an isolated pair of neutral Kr and Hg atoms, lowest electronic state found, relative to the separate atoms; scalar-relativistic r²SCAN (remark: not checked against measurements); interatomic potential at 0.35 Å: 9832.7 eV; interatomic potential at 0.4 Å: 6790.4 eV; interatomic potential at 0.45 Å: 4787.6 eV; interatomic potential at 0.5 Å: 3406.6 eV; interatomic potential at 0.6 Å: 1831.6 eV; interatomic potential at 0.7 Å: 1068.5 eV
a-SiC:H with 42 at.% H (modeled as Si₄₀C₄₄H₆₀), reaction Si-CH3 + H2O → Si-OH + CH4 of one molecule with one Si-CH3 bond, at one typical 1.89 Å bond of the attacked SiC4 unit, leaving-group C attached to 3 H and 1 Si, its other bonds at 104°, 109° and 122° to this one; r²SCAN on r²SCAN+rVV10 geometries (remark: the same calculation in r2SCAN+rVV10 missed its lab check on reaction energies; the glass is a bond-switching model); energy of reaction (referenced to the free gas and pristine glass, with the byproduct desorbed to the gas phase, negative when favorable): -1.42 eV